Computed values

With PBE0-D3(BJ) on r2SCAN+rVV10 geometries, we obtain for the reaction Hf-O + HBr → Hf-Br + H-O of one molecule with one Hf-O bond in Hf2Si2O5N2 glass (at one 2.02 Å bond picked for a low transition state, with the attacked Hf bonded to 3 O and 2 N, and the leaving O to 1 Si and 1 Hf at an angle of 104° to the bond) (remark: a learned potential made the glass) a theoretical zone-centre energy gap of the cell prior to the molecule's arrival of 4.96 eV and a theoretical Γ-point band gap of the supercell in the pre-reaction complex of 4.98 eV.